DFT results

We ran SevenNet-l3i5 (machine-learned potential) on a neutral Al-on-Mn antisite defect (Al_Mn) in Mn2AgAl3 in P4/mmm (24-atom supercell, referenced to the pure elements) and found that its formation energy E_f is 0.32 eV.

We ran r2SCAN on an Al atom occupying a Sn lattice site (Al_Sn) in Cr3Si-type Mo3Sn (1 out of 8) and found that its cell length a is 5.076 Å, its average nearest-neighbor distance at the 12-coordinate dopant site is 2.782 Å and its lattice volume change on a per-atom basis is -1.021 %.

We ran r2SCAN on a neutral Pd monovacancy (V_Pd) (site 2 of 5) in Sc3Pd12Sn in P4/mmm (32-atom supercell, referenced to the pure elements) and found that its formation energy E_f is 1.11 eV.

When Y4BSe3 in Cmmm is calculated with HSEsol, the computed band gap is 0.00 eV.

We ran PBEsol on Ta2S5 in C2/c (remark: doubtful) and found that its electron effective mass m* is 0.49 m_0.

When a neutral Sr monovacancy (V_Sr) (site 2 of 2) in Sr3Cu4As4 in P-3m1 (33-atom supercell, referenced to the pure elements) is calculated with PBEsol, the formation energy E_f is 3.79 eV.

When Sr2Pd4BiSb in C2/c is calculated with PET-OMat-S (machine-learned potential), the heat of formation is -0.67 eV/atom.

When NbAu2 in I4/mmm is calculated with PET-OMat-S (machine-learned potential), the bulk modulus is 149 GPa.

When Zr8N2O in C2/m is calculated with r2SCAN, the heat of formation is -1.31 eV/atom.

We ran PBEsol on the (100) surface of FeAsSe in P21/c (10.7 Å film) and found that its surface energy per unit area is 1.16 J m⁻².

When Ta4Nb5 in I4/mmm is calculated with PBEsol, the bulk modulus is 194 GPa.

When FePt4Pd4 in I4/mmm is calculated with OFR2, the mean density of states in a window of roughly ±0.4 eV centred on E_F is 1.080 states/eV per atom, the spin polarisation in the vicinity of the Fermi level is -9.97 % and the maximum site-projected spin moment is 3.351 Bohr magnetons.

When a neutral Nb vacancy in TaNbW6 in P4/mmm (32-atom cell, from the pure elements) is calculated with r2SCAN, the formation energy E_f is 4.53 eV.

When Sn substituting for Sb (site 3 of 3) in Al8As5Sb3 in P1 (1 in 6) is calculated with WC (remark: doubtful: it includes the strain energy of another functional's geometry), the energy of substitution is 1.12 eV.

We ran PBEsol on a vanadium atom occupying a Sn lattice site in stannite-type Cu2HgSnS4 (1 out of 4) (remark: doubtful: the moment doesn't fit the electron count, so bands are partly filled on this k-mesh) and found that its computed HOMO-LUMO gap is 0.000 eV.

When Ta4CuGa in P4/mcc is calculated with HSE06, the mean density of states in a window of roughly ±0.4 eV centred on E_F is 0.559 states/eV per atom.

We ran PET-OMat-S (machine-learned potential) on an Y atom occupying a Sr lattice site (Y_Sr) in SrAuIn2Ge in I4mm (1 out of 5) and found that its energy of substitution is 0.68 eV.

When Au2Ni3Sn2 in R-3m is calculated with r2SCAN, the mean density of states in a window of roughly ±0.2 eV centred on E_F is 0.444 states/eV per atom.

We ran HSE06 on TiVO4 in Pmc2_1 and found that its net spin moment is 0.17 μB/atom.

We ran HSE06 on Ca2LaTaO6 in C2/m and found that its smallest interatomic separation is 1.988 Å.

We ran PBEsol on InGaSe3 in Cc and found that its heat of formation is -0.52 eV/atom.

We ran HSE06 on HfZr3NbN5 in I4mm and found that its mean density of states in a window of roughly ±0.4 eV centred on E_F is 0.291 states/eV per atom.

We ran SevenNet-0+D3(BJ) (machine-learned potential) on a P atom occupying an O lattice site (P_O) (1-fold site) in Bi2TiO5 in Cmc2_1 (1 out of 20) and found that its energy of substitution is 5.00 eV.

We ran HISS on a thin (010)-oriented layer of TiPd (about 11 Å thick, orientation given in the ordered crystal's axes, with nickel in place of the outermost palladium) and found that its mean density of states in a window of roughly ±0.2 eV centred on E_F is 0.697 states/eV per atom.